First-principles data

P<sub>2</sub>H (#12); r²SCAN+rVV10; bulk-to-shear modulus ratio: 1.47; speed of sound (longitudinal): 4.53 km s⁻¹; transverse sound velocity: 2.71 km s⁻¹; Debye velocity: 2.99 km s⁻¹; Θ<sub>D</sub>: 348 K; κ<sub>min</sub>: 0.84 W/mK
Hf2NbGe2 (P4/mbm); r2SCAN meta-GGA; mean net atomic charge of Hf from Bader analysis: 1.35 e; mean net atomic charge of Nb from Bader analysis: 0.34 e; mean net atomic charge of Ge from Bader analysis: -1.52 e
Sc2Zn3Al (P63/mmc); r2SCAN meta-GGA; g(E<sub>F</sub>): 0.67 per eV per atom
Y<sub>6</sub>Ir<sub>5</sub>Al<sub>7</sub> (#193), iridium-193 Mössbauer spectra; r2SCAN meta-GGA; average Mössbauer isomer shift (IS) referenced to iridium metal: 0.61 mm/s